Task: estimate the HSE06+D3 result for POI3 (Pmn21) (+1% strain applied along the [001] axis).
Answer: total energy per atom referenced to zero strain 0.259 meV atom⁻¹ and uniaxial normal stress (compression negative) 0.061 GPa

Q: What does PBEsol give for Cs6TeSO8F2 (F-43m) (+3% biaxial strain parallel to (111))?
A: The total energy per atom referenced to zero strain is 4.384 meV atom⁻¹ and the average in-plane stress (σ_xx + σ_yy)/2 (tensile > 0) is 1.125 GPa.

Task: estimate the rVV10 result for C11H17NO3 (P1) (-0.75% strain applied along the [001] axis).
Answer: total energy per atom referenced to zero strain -0.021 meV atom⁻¹ and uniaxial normal stress (compression negative) -0.142 GPa

Task: estimate the PET-OMat-S (machine-learned potential) result for LaYFe2CGe2 (Cm) (-0.5% strain applied along the [100] axis).
Answer: total energy per atom referenced to zero strain 0.268 meV atom⁻¹ and uniaxial normal stress (compression negative) -0.997 GPa

Q: What does MACE-MPA-0+D3(BJ) (machine-learned potential) give for LaAsO4 (I41/amd) (-3% biaxial strain parallel to (001))?
A: The total energy per atom referenced to zero strain is 17.00 meV atom⁻¹ and the average in-plane stress (σ_xx + σ_yy)/2 (tensile > 0) is -6.289 GPa.

Task: estimate the rigid-ion Morse (force field) result for normal spinel MgAl2O4 (+1.5% strain applied along the [111] axis).
Answer: total energy per atom referenced to zero strain 2.003 meV atom⁻¹ and uniaxial normal stress (compression negative) 4.587 GPa

Task: estimate the PET-MAD-S 1.6 (machine-learned potential) result for Ti4GaSn (P-6m2) (-0.5% biaxial strain parallel to (0001)).
Answer: total energy per atom referenced to zero strain 0.826 meV atom⁻¹ and average in-plane stress (σ_xx + σ_yy)/2 (tensile > 0) -1.569 GPa

Task: estimate the SevenNet-l3i5 (machine-learned potential) result for ZrNb3Si2 (Fmm2) (-1% biaxial strain in the (010) plane).
Answer: total energy per atom referenced to zero strain 2.779 meV atom⁻¹ and average in-plane stress (σ_xx + σ_yy)/2 (tensile > 0) -2.647 GPa

Task: estimate the r²SCAN result for Mg2Sc2O5 (P63/mmc) (-4.5% strain along [1-100], no Poisson relaxation).
Answer: total energy per atom referenced to zero strain 21.12 meV atom⁻¹ and uniaxial normal stress (compression negative) -12.17 GPa

Task: estimate the SevenNet-l3i5 (machine-learned potential) result for AgAuGa2Se4 (I-4) (+2.25% strain applied along the [100] axis).
Answer: total energy per atom referenced to zero strain 1.093 meV atom⁻¹ and uniaxial normal stress (compression negative) 0.654 GPa

Task: estimate the r²SCAN result for FePSe (P21/c) (+1.5% strain applied along the [001] axis).
Answer: total energy per atom referenced to zero strain 3.323 meV atom⁻¹ and uniaxial normal stress (compression negative) 4.987 GPa

Task: estimate the PET-OMAD-S (machine-learned potential) result for Nb2V3Mo (R-3m) (-1% biaxial strain parallel to (0001)).
Answer: total energy per atom referenced to zero strain 1.807 meV atom⁻¹ and average in-plane stress (σ_xx + σ_yy)/2 (tensile > 0) -1.854 GPa

Task: estimate the r2SCAN+D3(BJ) result for AuCl3 (P21/c) (-1.5% strain applied along the [100] axis) (remark: doubtful: the cells may differ in a second way, such as a distortion that only some of them made, so their differences needn't come from the stated change).
Answer: total energy per atom referenced to zero strain 0.351 meV atom⁻¹

Task: estimate the HSE06+D3(BJ) result for Pt3SSe5 (P31m) (+0.5% uniaxial strain along [11-20]) (remark: doubtful: it relaxed to a cell whose proportions differ from the given one's by over 8%).
Answer: total energy per atom referenced to zero strain 0.243 meV atom⁻¹ and uniaxial normal stress (compression negative) 0.727 GPa

Q: What does PET-OMat-S (machine-learned potential) give for Y2AuMg (Fm-3m) (+2% biaxial (111) strain at constant perpendicular cell length)?
A: The total energy per atom referenced to zero strain is 7.944 meV atom⁻¹ and the average in-plane stress (σ_xx + σ_yy)/2 (tensile > 0) is 2.464 GPa.

Q: What does PBEsol give for SrCF (C2/m) (-4.5% biaxial strain parallel to (001))?
A: The total energy per atom referenced to zero strain is 25.09 meV atom⁻¹ and the average in-plane stress (σ_xx + σ_yy)/2 (tensile > 0) is -5.303 GPa.

Task: estimate the r²SCAN result for NbVRu3Si2 (R3m) (+3% biaxial (0001) strain at constant perpendicular cell length) (remark: doubtful).
Answer: total energy per atom referenced to zero strain 42.46 meV atom⁻¹

Task: estimate the PET-OMat-S (machine-learned potential) result for NiRu3Co2 (Amm2) (+4.5% biaxial strain parallel to (100)).
Answer: total energy per atom referenced to zero strain 60.52 meV atom⁻¹ and average in-plane stress (σ_xx + σ_yy)/2 (tensile > 0) 16.04 GPa

Q: What does HSE06 give for Ti2Sn (P63/mmc) (shear strain of +1.2% between the [1-100] and [0001] directions)?
A: The total energy per atom referenced to zero strain is 0.508 meV atom⁻¹ and the tangential stress is 0.755 GPa.

Q: What does MEAM (force field) give for Mn3Ni5 (Cmmm) (+2% uniaxial strain along [010]) (remark: doubtful: it relaxed to a cell whose proportions differ from the given one's by over 8%)?
A: The total energy per atom referenced to zero strain is 1.717 meV atom⁻¹ and the uniaxial normal stress (compression negative) is 2.457 GPa.

Task: estimate the EAM (force field) result for NiAl2 (C2/m) (-1.5% biaxial strain parallel to (100)).
Answer: total energy per atom referenced to zero strain 5.025 meV atom⁻¹ and average in-plane stress (σ_xx + σ_yy)/2 (tensile > 0) -4.169 GPa

Task: estimate the r²SCAN result for Cd2ZnS2Te (P3m1) (+1.5% strain along [1-100], no Poisson relaxation).
Answer: total energy per atom referenced to zero strain 1.170 meV atom⁻¹ and uniaxial normal stress (compression negative) 1.120 GPa

Task: estimate the CHGNet 0.3.0 (machine-learned potential) result for ZnO (R3m) (-1% biaxial strain parallel to (10-10)).
Answer: total energy per atom referenced to zero strain 1.099 meV atom⁻¹ and average in-plane stress (σ_xx + σ_yy)/2 (tensile > 0) -1.447 GPa

Task: estimate the EAM (force field) result for Ag2Al (Cmmm) (+1% strain applied along the [010] axis) (remark: doubtful: it relaxed to a cell whose proportions differ from the given one's by over 8%).
Answer: total energy per atom referenced to zero strain 0.275 meV atom⁻¹ and uniaxial normal stress (compression negative) 0.522 GPa

Task: estimate the MACE-MPA-0 (machine-learned potential) result for TiNbMo5 (Fmm2) (+1% strain along [010], no Poisson relaxation).
Answer: total energy per atom referenced to zero strain 1.736 meV atom⁻¹ and uniaxial normal stress (compression negative) 3.407 GPa

Task: estimate the PBEsol result for Y2Ru2O7 pyrochlore (-1.5% strain along [001], no Poisson relaxation) (remark: doubtful).
Answer: total energy per atom referenced to zero strain 2.875 meV atom⁻¹ and uniaxial normal stress (compression negative) -5.059 GPa

Task: estimate the SevenNet-0 (machine-learned potential) result for Co4AgRu5 (P4/mmm) (+1% strain applied along the [100] axis).
Answer: total energy per atom referenced to zero strain 0.486 meV atom⁻¹ and uniaxial normal stress (compression negative) 1.206 GPa

Q: What does CHGNet 0.3.0 (machine-learned potential) give for LiCo2IO6 (R3) (+1.5% biaxial (10-10) strain at constant perpendicular cell length) (remark: doubtful: the cells may differ in a second way, such as a distortion that only some of them made, so their differences needn't come from the stated change)?
A: The total energy per atom referenced to zero strain is -15.23 meV atom⁻¹ and the average in-plane stress (σ_xx + σ_yy)/2 (tensile > 0) is -1.370 GPa.

Task: estimate the SevenNet-0 (machine-learned potential) result for K2NaYCl6 (R-3) (+3% biaxial (0001) strain at constant perpendicular cell length).
Answer: total energy per atom referenced to zero strain 6.477 meV atom⁻¹ and average in-plane stress (σ_xx + σ_yy)/2 (tensile > 0) 1.048 GPa

Task: estimate the vdW-DF-cx result for MgIn2 (I4/mmm) (+4.5% uniaxial strain along [110]) (remark: doubtful).
Answer: total energy per atom referenced to zero strain 3.145 meV atom⁻¹

Task: estimate the r²SCAN result for TiFe6Ge4Si2 (P6/mmm) (+3% strain applied along the [1-100] axis) (remark: doubtful: this method may have relaxed the cell to another structure than the given one).
Answer: total energy per atom referenced to zero strain 7.059 meV atom⁻¹ and uniaxial normal stress (compression negative) 5.554 GPa

Q: What does r²SCAN give for K2CdSiTe4 (I-42m) (+2% biaxial strain parallel to (110))?
A: The total energy per atom referenced to zero strain is 3.719 meV atom⁻¹ and the average in-plane stress (σ_xx + σ_yy)/2 (tensile > 0) is 0.858 GPa.